First-principles data

When As1 Bi3 Te2 in C2/c, #15 is calculated with r2SCAN+rVV10, the modulus of elasticity in shear is 14 GPa and the elastic modulus is 38 GPa.
When Au3 Bi1 Ca4 in Pmm2, #25 is calculated with r2SCAN+rVV10, the modulus of elasticity in shear is 20 GPa and the elastic modulus is 53 GPa.
When Ge1 Hf8 Se32 Te7 in C2/m, #12 is calculated with DFT-LDA, the modulus of elasticity in shear is 22 GPa and the elastic modulus is 55 GPa.
We ran r2SCAN meta-GGA on C16 Ta8 Tm7 V1 in P-1, #2 and found that its modulus of elasticity in shear is 176 GPa and its elastic modulus is 421 GPa.
When pyrite-type palladium diarsenide is calculated with r2SCAN+rVV10, the modulus of elasticity in shear is 66 GPa and the elastic modulus is 168 GPa.
We ran r2SCAN+rVV10 on Ba1 Ca1 Te4 in I422, #97 and found that its modulus of elasticity in shear is 13 GPa and its elastic modulus is 36 GPa.
We ran r2SCAN+rVV10 on Co2 F6 Sr1 in P-31m, #162 and found that its modulus of elasticity in shear is 24 GPa and its elastic modulus is 65 GPa.
When BT2 (BaTi2O5) in Pnma, #62 is calculated with r2SCAN+U, the modulus of elasticity in shear is 56 GPa and the elastic modulus is 144 GPa.
When C15 CaPt2 is calculated with r2SCAN+rVV10, the modulus of elasticity in shear is 69 GPa and the elastic modulus is 180 GPa.
We ran r2SCAN meta-GGA on Ta1 W2 in Fmmm, #69 and found that its modulus of elasticity in shear is 111 GPa and its elastic modulus is 295 GPa.
We ran r2SCAN+rVV10 on potassium tetraiodoaurate(III) (KAuI4) in P2_1/c, #14 and found that its modulus of elasticity in shear is 6 GPa and its elastic modulus is 15 GPa.
We ran r2SCAN meta-GGA on Pt3 Sb4 Th3 in I-43d, #220 and found that its modulus of elasticity in shear is 60 GPa and its elastic modulus is 155 GPa.
When B2 Si1 V5 in I4/mcm, #140 is calculated with r2SCAN meta-GGA, the modulus of elasticity in shear is 187 GPa and the elastic modulus is 444 GPa.
We ran r2SCAN meta-GGA on Ru1 Sm2 in Pnma, #62 and found that its modulus of elasticity in shear is 19 GPa and its elastic modulus is 52 GPa.
When O4 Ru1 Zn1 in Cmmm, #65 is calculated with r2SCAN meta-GGA, the modulus of elasticity in shear is 70 GPa and the elastic modulus is 185 GPa.
We ran r2SCAN meta-GGA on Au2 Nb3 in I4/mmm, #139 and found that its modulus of elasticity in shear is 61 GPa and its elastic modulus is 166 GPa.
When Ca2 O4 Ti1 in Pbam, #55 is calculated with r2SCAN meta-GGA, the modulus of elasticity in shear is 80 GPa and the elastic modulus is 202 GPa.
When lithium metavanadate (LiVO3) in P2_1/c, #14 is calculated with r2SCAN+rVV10, the modulus of elasticity in shear is 25 GPa and the elastic modulus is 65 GPa.
When Ca1 Ce2 N5 P1 in I4/mcm, #140 is calculated with r2SCAN meta-GGA, the modulus of elasticity in shear is 80 GPa and the elastic modulus is 207 GPa.
When Ir1 La6 Rh3 in P2_1/m, #11 is calculated with r2SCAN+rVV10, the modulus of elasticity in shear is 14 GPa and the elastic modulus is 38 GPa.
We ran r2SCAN+U on Ca1 O6 Pb1 Ti2 in Amm2, #38 and found that its modulus of elasticity in shear is 51 GPa and its elastic modulus is 129 GPa.
When Cu7 F48 Pb1 Sb8 in Fm-3m, #225 is calculated with r2SCAN meta-GGA, the modulus of elasticity in shear is 14 GPa and the elastic modulus is 38 GPa.
We ran r2SCAN meta-GGA on S1 Se2 Zn3 in Cc, #9 and found that its modulus of elasticity in shear is 32 GPa and its elastic modulus is 84 GPa.
When N6 Si2 Sr5 in P2_12_12_1, #19 is calculated with r2SCAN meta-GGA, the modulus of elasticity in shear is 42 GPa and the elastic modulus is 107 GPa.